DFT results

r2SCAN+rVV10 run on Ti-site co-substituted α-PbO2-type TiO2 (1 Ga + 1 P, 16-f.u. cell), most stable of the configurations tested, unstressed, P1 space group (remark: not checked against measurements; the α-PbO2-type cell's phonons weren't tested) finished: shortest unit-cell edge = 4.506 Å, intermediate lattice parameter = 4.843 Å, largest of the lattice constants a, b and c = 5.462 Å, volume per f.u. = 29.80 Å^3, maximum ionic displacement relative to the ideal sites = 0.29 Å
r2SCAN+rVV10 run on anatase polymorph of TiO2 with substitution of 1 Ti by V and 1 O by N in every 16 formula units, configuration: lowest-energy found, stress: none, space group: Pm (remark: not checked against measurements) finished: shortest unit-cell edge = 3.765 Å, intermediate lattice parameter = 3.797 Å, largest of the lattice constants a, b and c = 9.476 Å, volume per f.u. = 33.87 Å^3, maximum ionic displacement relative to the ideal sites = 0.26 Å